First-principles data

Formula & Space group & System & Method & Ionization energy [eV] & experiment \\
\hline
trigonal lutetium fluoride(112̄0) & P3̄m1 & 5.8 Å thick film & DFT-r2SCAN & 7.81 & - \\
AlBN2 & P3m1 & (11-20) surface, 7.1 Å film & DFT-PBEsol & 5.03 & - \\
wurtzite lithium chloride(112̄0) & - & 5.9 Å thick film & r²SCAN+D4 & 7.79 & - \\
rhombohedral thallium(I) oxide & R3̄m & atomically thin sheet, 4-layer slab & DFT-r2SCAN & 4.88 & - \\
Si2CN4 & Aea2 & (100) surface, 13.8 Å film & PBE0@PBE & 7.84 & - \\
theta-Al2O3 & C2/m & (001) surface, 10.9 Å film & AM05 & 6.54 & - \\
B2 cesium bromide(110) & - & 6.0 Å thick film & DFT-PBEsol & 5.30 & CsBr (Pm-3m): ionisation energy 7.29 eV (photoelectric threshold) \\
galena (PbS) & Fm-3m & (110) surface, 12.5 Å film & DFT-PBE & 4.48 & PbS (Fm-3m): ionisation energy 5 eV (photoemission threshold) \\
C1 Mg1 Sn1 Te1 & - & thin (112̄0)-oriented layer, about 8 Å thick, orientation given in the ordered crystal's axes, with selenium in place of the outermost tellurium & revPBE+D3(BJ) & 4.40 & - \\
NaLiAl2Se4 & C2221 & (100) surface, 9.1 Å film & r²SCAN+rVV10 & 5.04 & - \\
CdZn3O4 & Cm & (010) surface, 6.6 Å film & PBE0@PBE & 7.78 & - \\
orthorhombic As1 In3 P1 Sb1(100) & Imm2 & 11.1 Å thick film & DFT-r2SCAN & 4.88 & - \\